Calculated properties

compound; case; theory; remark; result
second TS along the Si-N cleavage path for the reaction of H2SO4 with the silicon nitride model cluster Si(NH2)3-N(SiH3)2 (solvent: water); "3 further explicit waters, etchant at 1 mol/L, its parts already together, associative path; at this point: H transfer"; B3LYP-D4/C-PCM; -; "d(Si–N) for the bond to the leaving group 1.740 Å; imaginary frequency magnitude 723 1/cm"
α-aluminum oxide; point defect Co_i, total magnetization (μB): 0 for q = -1, 1 for q = -2; r²SCAN; "a lower electronic state was found; one charge would lose its carrier to a band; such values missed their lab check"; ΔE_rel at q = -1, initial geometry q = -2 3.35 eV